Computed values

When Mg4CuGa in I422 (+3% biaxial strain in the (100) plane) is calculated with r2SCAN+SOC, the density of states within about 0.2 eV of the Fermi energy is 0.328 states/eV per atom, the strain energy E_s is 5.547 meV per atom and the average of the two in-plane principal stresses (tension taken as positive) is 1.698 GPa. We ran r²SCAN on BaSrCd4In2Ga2 in Amm2 and found that its density of states within about 0.2 eV of the Fermi energy is 0.383 states/eV per atom. We ran PET-OMat-S (machine-learned potential) on Ca2Cu2Sn in Cmmm (remark: doubtful: it relaxed to a cell whose proportions differ from the given one's by over 8%) and found that its B_0 is 47 GPa. We ran PET-OMat-S (machine-learned potential) on HgGa4Bi4Te in R3m (on the lattice of HgGa4Sb4Te) and found that its frequency of the lowest Γ-point optical mode (negative values denote imaginary frequencies) is 11.66 cm-1. When Ni5AgSn2 in Amm2 is calculated with AM05 (remark: doubtful: it includes the strain energy of another functional's geometry), the E_f is -0.13 eV per atom. We ran HSEsol on Mo1 Nb5 in Cmmm, #65 (-3.6% [010] uniaxial strain) and found that its volume per atom is 16.9 Å3/atom. When FrCsAt2 in P4/mmm (+1.6% biaxial strain in the (001) plane, other dimensions held) is calculated with SCAN0, the calculated direct band gap is 4.425 eV. When RbZnInBr6 in P312 is calculated with HSE06, the B_0 is 15 GPa. We ran HSE06 on Al2 In1 Re1 in I4/mmm, #139 and found that its volume per atom is 16.0 Å3/atom. We ran LDA on Y4SbS3 in Cmmm and found that its density of states within about 0.2 eV of the Fermi energy is 0.371 states/eV per atom. When Nb2 Ta1 Ti1 in Pmmm, #47 (in the unit cell of TiTaW2) is calculated with LDA, the density of states within about 0.2 eV of the Fermi energy is 1.437 states/eV per atom and the Fermi velocity averaged over the Fermi surface is 4.523 10⁵ m/s. We ran r²SCAN on Al1 Cu1 Ga1 Zn1 in Cmme, #67 and found that its E_f is 0.01 eV per atom. We ran PBEsol on As3 Ga5 In1 Sb3 in P3m1, #156 and found that its Hill shear modulus is 31.71 GPa, its Young's modulus (Voigt–Reuss–Hill average) is 80.10 GPa, its single-crystal elastic constant C11 is 101.9 GPa, its single-crystal elastic constant C12 is 38.37 GPa, its single-crystal elastic constant C13 is 25.59 GPa and its single-crystal elastic constant C33 is 124.5 GPa. When Nb1 Ni1 Si1 in P-62m, #189 is calculated with HSE06, the calculated energy gap is 0.00 eV. We ran LDA on Hf3 Se8 Te1 in R-3m, #166 (remark: doubtful: it includes the strain energy of another functional's geometry) and found that its E_f is -0.96 eV per atom. We ran PBEsol on Ca4 O13 Sc6 in I-43m, #217 and found that its average electron effective mass is 0.56 mₑ. When CaDyIr2Al in C2 is calculated with PBEsol, the calculated energy gap is 0.00 eV. When Au1 H1 Na1 P1 S4 in P1, #1 is calculated with SevenNet-l3i5 (machine-learned potential), the E_f is -0.41 eV per atom. We ran PBEsol on C1 N3 Ta2 V2 in Pm, #6 and found that its E_f is -1.05 eV per atom. We ran r²SCAN on Al1 Au1 Nb1 in P-6m2, #187 and found that its frequency of the lowest Γ-point optical mode (negative values denote imaginary frequencies) is 86.64 cm-1, its ab-plane electron-phonon resistivity at room temperature is 63.85 micro-ohm cm, its 300 K lattice-scattering resistivity along c is 91.01 micro-ohm cm, its e-ph coupling constant is 0.566 and its electron mean free path at room temperature is 2.709 nm. We ran r²SCAN on Al1 B1 Cu2 Se4 in I-4, #82 (-3% [001] uniaxial strain) and found that its strain energy E_s is 3.715 meV per atom and its tension-positive uniaxial stress is -1.988 GPa. When cesium magnesium iodide in P63/mmc, #194 is calculated with LDA, the calculated direct band gap is 3.072 eV. Measurements on it find a band gap of 4.8 eV (CsNiCl3 type, approximate value). We ran r2SCAN+D3(BJ)-ATM on Ge3S3SeTe2 in P31m and found that its volume per atom is 23.5 Å3/atom. We ran PBEsol on Al1 Ga1 N2 in P3m1, #156 (1/1 superlattice) and found that its volume per atom is 10.9 Å3/atom.